Relaxed structures from a DFT study of a free-standing (010) film of 12 cation layers cut from β (C2/m) Ga2O3; indexed on a 12.2 × 3.0 × 5.8 Å cell, bare

They can include metastable forms, forms that only their symmetry keeps from distorting, and reference structures, such as a clean host or a free molecule. Many lattices were held, and may come from another functional. Learned potentials proposed many of the starting structures, and made any amorphous part.

A film (48 Ga and 72 O atoms), relaxed in r2SCAN+rVV10:
120
Lattice="5.8131 0 0 2.8975 11.8942 0 0 0 33.7" pbc="T T F"
O 4.068 4.159 7.015
O 4.635 7.729 7.013
Ga 4.352 5.944 7.33
Ga 3.112 3.816 8.533
Ga 5.588 8.075 8.533
O 2.534 1.83 8.554
O 2.876 5.825 8.556
O 5.827 6.065 8.556
O 6.165 10.063 8.555
Ga 2.901 -0.001 8.793
O 1.587 3.815 9.946
Ga 5.837 4.887 9.906
Ga 2.863 7.005 9.905
O 7.114 8.078 9.944
O 4.364 0.021 9.985
O 4.336 11.872 9.985
O 4.296 3.834 10.071
O 4.405 8.058 10.07
Ga 1.47 1.899 10.168
Ga 7.23 9.994 10.167
Ga 4.399 1.085 11.484
Ga 3.053 4.086 11.537
O 5.85 5.894 11.493
O 2.852 5.998 11.493
Ga 5.648 7.807 11.536
Ga 4.303 10.806 11.483
O 5.995 1.971 11.559
O 2.81 2.062 11.594
O 5.892 9.83 11.594
O 2.706 9.921 11.557
O 4.323 0.053 13.032
O 1.613 3.892 13.04
Ga 5.835 4.875 13.024
Ga 2.868 7.018 13.025
O 7.09 8.001 13.039
O 4.381 11.839 13.031
Ga 1.392 1.883 13.096
O 4.225 3.991 13.067
O 4.478 7.902 13.067
Ga 7.312 10.009 13.096
Ga 4.364 1.077 14.561
O 5.97 1.971 14.582
O 2.77 2.057 14.581
Ga 2.998 4.066 14.569
O 5.857 5.9 14.562
O 2.848 5.993 14.562
Ga 5.708 7.827 14.568
O 5.935 9.835 14.582
O 2.735 9.922 14.581
Ga 4.342 10.815 14.56
O 4.315 0.045 16.089
Ga 1.367 1.887 16.103
O 1.593 3.889 16.088
O 4.205 3.978 16.088
Ga 5.813 4.866 16.085
Ga 2.895 7.027 16.086
O 4.503 7.915 16.089
O 7.114 8.004 16.088
Ga 7.34 10.005 16.103
O 4.392 11.848 16.088
Ga 4.354 1.08 17.615
O 5.962 1.968 17.612
O 2.76 2.057 17.611
Ga 2.987 4.058 17.597
O 5.851 5.901 17.611
O 2.859 5.992 17.612
Ga 5.724 7.835 17.596
O 5.95 9.836 17.612
O 2.748 9.925 17.611
Ga 4.356 10.813 17.613
O 4.31 0.046 19.138
Ga 1.356 1.88 19.131
O 1.584 3.888 19.118
O 4.197 3.975 19.118
Ga 5.803 4.868 19.139
Ga 2.91 7.025 19.139
O 4.516 7.918 19.119
O 7.129 8.005 19.118
Ga 7.357 10.013 19.131
O 4.403 11.847 19.136
O 5.942 1.956 20.633
Ga 2.963 4.063 20.604
Ga 5.753 7.83 20.603
O 2.773 9.938 20.632
Ga 4.332 1.071 20.676
O 2.741 2.054 20.66
O 5.845 5.892 20.668
O 2.871 6.001 20.668
O 5.974 9.839 20.66
Ga 4.384 10.822 20.674
O 1.545 3.883 22.106
O 4.173 3.975 22.141
O 4.547 7.918 22.142
O 7.174 8.01 22.104
O 4.318 0.052 22.208
Ga 1.301 1.86 22.163
Ga 5.769 4.86 22.216
Ga 2.95 7.034 22.216
Ga 7.417 10.033 22.164
O 4.401 11.842 22.206
Ga 2.885 4.047 23.532
Ga 5.837 7.846 23.531
O 5.874 2.11 23.63
O 2.85 9.781 23.628
O 5.805 5.925 23.715
O 2.918 5.968 23.714
Ga 4.332 1.058 23.796
O 2.77 2.131 23.756
O 5.955 9.762 23.752
Ga 4.392 10.834 23.792
Ga 1.456 5.947 24.906
O 1.486 0.118 25.142
O 1.822 4.116 25.145
O 6.902 7.778 25.144
O 7.245 11.772 25.145
Ga 1.246 2.128 25.167
Ga 7.483 9.763 25.167
Ga 2.91 11.891 26.369
O 6.109 1.782 26.687
O 2.625 10.106 26.685

A film (48 Ga and 72 O atoms), relaxed in r2SCAN+rVV10:
120
Lattice="5.8131 0 0 2.8975 11.8942 0 0 0 33.8" pbc="T T F"
O 4.763 7.966 6.999
Ga 4.792 6.511 7.977
O 5.949 5.209 8.312
Ga 4.527 9.207 8.308
O 3.093 5.664 8.484
O 6.005 10.322 8.518
O 2.476 2.039 8.623
O 2.996 10.032 8.559
Ga 2.932 0.202 8.93
Ga 2.949 3.852 8.902
O 4.472 7.691 9.764
Ga 7.525 9.961 9.831
Ga 2.765 6.902 9.943
O 4.411 0.133 10.02
Ga 5.777 4.781 10.049
O 7.15 8.011 10.039
O 1.49 0.133 10.119
O 1.575 3.847 10.236
O 4.253 3.751 10.24
Ga 1.417 1.945 10.395
Ga 5.739 7.841 11.393
O 2.87 5.946 11.537
O 5.838 5.883 11.518
O 5.892 9.813 11.496
O 2.727 9.959 11.526
Ga 4.336 10.82 11.529
Ga 4.39 1.064 11.58
O 5.94 2.043 11.743
O 2.806 2.071 11.754
Ga 3.05 4.055 11.777
Ga 2.909 7.047 13.042
O 4.538 7.878 12.976
O 7.123 7.999 13.042
Ga 7.316 9.993 13.012
O 4.31 0.035 13.107
Ga 5.855 4.917 13.101
O 4.38 11.849 13.089
Ga 1.38 1.876 13.247
O 1.616 3.91 13.179
O 4.262 4.006 13.217
Ga 5.72 7.849 14.535
Ga 4.355 1.066 14.635
O 5.878 5.928 14.63
O 2.876 6.018 14.588
O 5.935 9.832 14.574
O 2.729 9.914 14.568
Ga 4.335 10.801 14.6
O 5.957 1.97 14.701
O 2.775 2.067 14.68
Ga 3.003 4.086 14.705
Ga 5.82 4.881 16.15
Ga 2.902 7.044 16.116
O 4.513 7.926 16.079
O 7.121 8.015 16.11
Ga 7.347 10.007 16.086
O 4.395 11.851 16.124
O 4.315 0.044 16.163
Ga 1.37 1.891 16.214
O 1.597 3.9 16.174
O 4.215 3.991 16.192
O 2.858 5.992 17.638
Ga 5.726 7.839 17.586
O 5.953 9.847 17.626
O 2.758 9.938 17.607
Ga 4.36 1.097 17.684
O 5.971 1.979 17.721
O 2.766 2.068 17.69
Ga 2.992 4.06 17.714
O 5.853 5.904 17.676
Ga 4.363 10.828 17.65
O 4.5 7.918 19.099
O 7.131 8.015 19.119
Ga 7.359 10.034 19.095
O 4.335 0.071 19.212
O 1.581 3.885 19.226
O 4.188 3.967 19.232
Ga 5.794 4.855 19.2
Ga 2.899 7.013 19.165
O 4.422 11.876 19.17
Ga 1.365 1.903 19.265
Ga 5.737 7.824 20.553
O 5.973 9.858 20.621
O 2.807 9.954 20.583
O 5.84 5.903 20.711
O 2.855 5.983 20.693
Ga 4.399 10.865 20.699
Ga 4.368 1.101 20.758
O 5.998 1.932 20.824
O 2.769 2.053 20.758
Ga 2.963 4.047 20.788
O 7.164 8.019 22.046
Ga 7.408 10.004 22.023
O 4.484 7.991 22.057
Ga 2.935 7.013 22.22
O 4.33 0 22.263
O 1.539 3.867 22.303
O 4.187 4.013 22.273
Ga 5.796 4.874 22.271
O 4.383 11.832 22.282
Ga 1.386 1.895 22.407
Ga 5.775 7.893 23.405
O 2.798 9.7 23.56
O 5.933 9.795 23.564
O 5.848 6.082 23.68
O 2.798 2.066 23.761
O 2.957 6.081 23.78
Ga 4.322 10.73 23.751
Ga 4.226 0.956 23.857
O 5.933 1.745 24.036
Ga 3.173 4.015 23.969
Ga 7.29 6.151 24.87
Ga 7.307 9.801 24.898
O 4.457 4.087 25.24
O 6.835 7.987 25.177
O 1.653 4.376 25.282
O 7.451 11.613 25.317
Ga 5.988 3.262 25.492
O 4.494 11.158 25.488
Ga 0.44 0.566 25.823
O 6.224 2.021 26.801

A film (48 Ga and 72 O atoms), relaxed in r2SCAN+rVV10:
120
Lattice="5.8131 0 0 2.8975 11.8942 0 0 0 33.8" pbc="T T F"
O 3.95 3.937 6.994
Ga 3.919 5.393 7.969
Ga 4.181 2.7 8.309
O 2.763 6.698 8.3
O 2.701 1.587 8.514
O 5.618 6.239 8.478
O 5.709 1.872 8.568
O 6.233 9.867 8.618
Ga 5.76 8.051 8.892
Ga 5.776 11.708 8.926
Ga 1.183 1.947 9.837
O 4.233 4.216 9.76
Ga 5.939 5.001 9.943
O 1.556 3.895 10.038
Ga 2.931 7.118 10.039
O 4.293 11.772 10.01
O 7.212 11.774 10.122
O 7.133 8.055 10.228
O 4.455 8.15 10.23
Ga 7.291 9.959 10.38
Ga 2.963 4.06 11.4
Ga 4.37 1.091 11.531
O 5.981 1.948 11.534
O 2.812 2.092 11.491
O 2.868 6.018 11.509
O 5.836 5.953 11.539
Ga 4.318 10.842 11.568
O 5.902 9.833 11.745
O 2.768 9.863 11.729
Ga 5.658 7.844 11.762
Ga 1.388 1.916 13.028
O 1.584 3.904 13.045
O 4.164 4.021 12.984
Ga 5.795 4.847 13.044
O 4.328 0.065 13.095
Ga 2.851 6.978 13.093
O 4.398 11.875 13.093
O 4.444 7.892 13.202
O 7.091 7.991 13.17
Ga 7.326 10.037 13.224
Ga 4.374 1.118 14.609
O 5.984 1.998 14.593
O 2.77 2.074 14.579
Ga 2.988 4.043 14.56
O 5.828 5.869 14.596
O 2.827 5.962 14.618
Ga 4.353 10.854 14.62
Ga 5.708 7.803 14.676
O 5.932 9.842 14.668
O 2.753 9.946 14.674
O 4.321 0.081 16.143
Ga 1.359 1.915 16.137
O 1.591 3.883 16.133
O 4.187 3.958 16.113
Ga 5.801 4.833 16.125
Ga 2.884 6.996 16.14
O 7.113 7.995 16.15
O 4.4 11.884 16.142
O 4.489 7.892 16.157
Ga 7.332 10.036 16.162
Ga 5.724 7.808 17.638
O 2.755 9.953 17.643
Ga 4.359 1.116 17.676
O 5.972 1.991 17.687
O 2.755 2.066 17.667
Ga 2.987 4.035 17.663
O 5.838 5.868 17.657
O 2.843 5.96 17.659
O 5.943 9.848 17.65
Ga 4.36 10.848 17.66
O 4.491 7.898 19.126
O 7.125 8.002 19.132
Ga 7.349 10.04 19.125
O 4.33 0.08 19.205
Ga 1.359 1.907 19.241
O 1.575 3.875 19.221
O 4.175 3.951 19.208
Ga 5.784 4.831 19.191
Ga 2.89 6.99 19.18
O 4.417 11.882 19.182
Ga 5.731 7.807 20.576
O 5.965 9.853 20.63
O 2.8 9.952 20.598
O 5.83 5.885 20.705
O 2.845 5.969 20.707
Ga 4.392 10.866 20.708
Ga 4.363 1.102 20.756
O 5.994 1.928 20.816
O 2.762 2.046 20.756
Ga 2.957 4.033 20.772
Ga 7.4 9.999 22.038
O 4.476 7.981 22.071
O 7.155 8.011 22.055
Ga 2.927 7.002 22.232
O 1.533 3.858 22.309
O 4.177 4.002 22.267
Ga 5.788 4.859 22.269
O 4.375 11.826 22.291
O 7.22 11.891 22.261
Ga 1.381 1.89 22.401
Ga 5.767 7.885 23.42
O 2.789 9.694 23.571
O 5.924 9.789 23.573
O 5.845 6.071 23.678
O 2.788 2.055 23.762
O 2.951 6.072 23.79
Ga 4.313 10.726 23.762
Ga 4.218 0.949 23.857
O 5.925 1.734 24.04
Ga 3.16 4.002 23.963
Ga 7.281 6.136 24.874
Ga 7.297 9.793 24.909
O 4.447 4.077 25.232
O 6.825 7.977 25.183
O 1.644 4.363 25.286
O 7.438 11.606 25.322
Ga 5.977 3.251 25.491
O 4.479 11.147 25.5
Ga 0.425 0.558 25.83
O 6.209 2.014 26.806

A film (48 Ga and 72 O atoms), relaxed in r2SCAN+rVV10:
120
Lattice="5.8131 0 0 2.8975 11.8942 0 0 0 33.8" pbc="T T F"
O 4.745 7.972 6.979
Ga 4.772 6.519 7.959
O 5.928 5.215 8.291
Ga 4.504 9.214 8.287
O 3.073 5.671 8.465
O 2.971 10.036 8.538
O 5.982 10.329 8.496
O 2.455 2.047 8.6
Ga 2.911 0.21 8.907
Ga 2.928 3.859 8.88
O 4.45 7.697 9.744
Ga 7.5 9.964 9.809
Ga 2.744 6.908 9.927
O 4.39 0.138 9.997
Ga 5.757 4.787 10.028
O 7.128 8.015 10.018
O 1.469 0.14 10.096
O 4.233 3.756 10.217
O 1.555 3.853 10.215
Ga 1.396 1.952 10.372
Ga 5.718 7.846 11.375
O 5.818 5.889 11.497
O 2.851 5.952 11.52
O 5.872 9.818 11.473
O 2.707 9.963 11.502
Ga 4.316 10.824 11.504
Ga 4.369 1.07 11.556
O 5.919 2.048 11.721
O 2.785 2.076 11.732
Ga 3.032 4.06 11.754
Ga 2.89 7.053 13.027
O 4.519 7.884 12.959
O 7.103 8.004 13.021
Ga 7.299 9.996 12.99
O 4.292 0.039 13.083
Ga 5.836 4.923 13.079
O 4.36 11.852 13.065
Ga 1.36 1.88 13.224
O 1.597 3.916 13.157
O 4.243 4.011 13.194
Ga 5.702 7.854 14.519
O 2.71 9.915 14.546
Ga 4.338 1.068 14.611
O 5.861 5.934 14.607
O 2.858 6.026 14.574
O 5.916 9.835 14.553
Ga 4.315 10.803 14.575
O 5.939 1.974 14.68
O 2.757 2.071 14.657
Ga 2.983 4.093 14.679
O 4.297 0.044 16.137
Ga 5.803 4.887 16.125
Ga 2.883 7.052 16.106
O 4.496 7.931 16.065
O 7.1 8.018 16.092
Ga 7.326 10.007 16.065
O 4.377 11.851 16.099
Ga 1.356 1.892 16.189
O 1.579 3.906 16.15
O 4.197 4 16.164
O 5.839 5.912 17.65
O 2.839 6.003 17.631
Ga 5.704 7.841 17.577
O 5.93 9.844 17.61
O 2.736 9.933 17.586
Ga 4.34 10.827 17.624
Ga 4.346 1.095 17.658
O 5.957 1.979 17.696
O 2.754 2.073 17.661
Ga 2.974 4.072 17.677
O 4.476 7.908 19.097
O 7.104 8.01 19.113
Ga 7.336 10.021 19.077
O 4.4 11.874 19.143
O 4.314 0.06 19.181
Ga 1.356 1.906 19.236
O 1.571 3.899 19.193
O 4.183 3.991 19.185
Ga 5.79 4.871 19.176
Ga 2.871 7.013 19.173
Ga 5.695 7.827 20.563
O 5.934 9.829 20.613
O 2.777 9.932 20.565
Ga 4.342 1.103 20.717
O 2.759 2.081 20.7
Ga 2.973 4.046 20.719
O 5.849 5.915 20.691
O 2.839 5.978 20.707
Ga 4.368 10.855 20.667
O 5.964 1.963 20.773
Ga 7.381 9.998 22.012
O 4.443 7.918 22.107
O 7.135 8.003 22.072
O 4.249 4.04 22.192
O 4.337 11.849 22.214
O 7.163 11.885 22.2
O 1.563 3.889 22.309
Ga 5.848 4.936 22.271
Ga 2.881 6.959 22.278
Ga 1.277 1.899 22.387
Ga 5.759 7.907 23.44
O 5.876 9.829 23.536
O 2.768 9.74 23.558
O 2.734 2.088 23.673
O 5.789 6.065 23.742
Ga 4.278 10.798 23.725
Ga 4.14 0.95 23.797
Ga 3.205 3.983 23.758
O 2.757 5.941 23.822
O 5.825 1.763 23.895
Ga 7.253 9.897 24.878
Ga 7.183 6.209 25.05
O 6.801 8.08 25.152
O 7.43 11.694 25.27
O 4.035 3.989 25.351
O 4.509 11.453 25.373
Ga 0.413 0.863 25.613
Ga 5.625 3.695 26.05
O 6.909 4.938 26.241
O 6.039 2.135 26.821
